DFT results

α-In2Se3-type single layer of AlInSeTe2 whose five atomic planes run Te, Al, Se, In, Te from the bottom up, fixed-cell uniform reversal beginning at 4-fold metal down, 6-fold up, s measured as path length over all atoms, polar form with bottom 4-fold metal | r2SCAN+rVV10 (remark: not checked against measurements) | height of the middle anion above the metals' mean at s = 4.61 Å -0.53 Å